Simulation summary

r2SCAN gives the (101̄0) surface plane of BaAg₂MgV₂O₈ (P3̄) (O (out of AgVO₂) termination above AgVO (out of AgVO₂) and O) an outer atoms move out from slab middle (O) of -0.60 Å.
r2SCAN+U predicts that the (0 1 0) surface plane of NdTiO₃ (Pnma) (half a layer of NdO termination above O) has an outer atoms move out from slab middle (Nd) of -0.30 Å and an outer atoms move out from slab middle (O) of -0.12 Å.
r2SCAN gives the (10-12) surface of CaCuSb (P63/mmc) (ending in CuSb over 2 Ca) an outer atoms move out from slab middle (Cu) of -0.98 Å and an outer atoms move out from slab middle (Sb) of 0.06 Å.
r2SCAN+U predicts that the (0 1 0) surface plane of ZnMnSiO₄ (Cmcm) (half a layer of O termination above Zn) has an outer atoms move out from slab middle (O) of -0.04 Å.